First-principles data

NaLiZnTe2 [P3m1, trigonal] by PBEsol -> C13 14.14 GPa, C33 40.30 GPa, C44 11.53 GPa, Poisson's ratio (Hill) 0.278, aggregate compressional wave velocity VP 3.212 km/s, transverse acoustic velocity vT in polycrystalline form 1.782 km/s